Calculated properties

At the r²SCAN level, Sr$_2$Pd$_3$Sb$_2$ (C2/m, No. 12) shows a real part of the relative permittivity at 633 nm of 1.2 and an imaginary part of the dielectric constant at a wavelength of 633 nm of 12.
At the r²SCAN level, GaZr$_4$N$_3$ (P6$_3$/mmc, No. 194) shows a real part of the relative permittivity at 633 nm of -6.5 and an imaginary part of the dielectric constant at a wavelength of 633 nm of 26.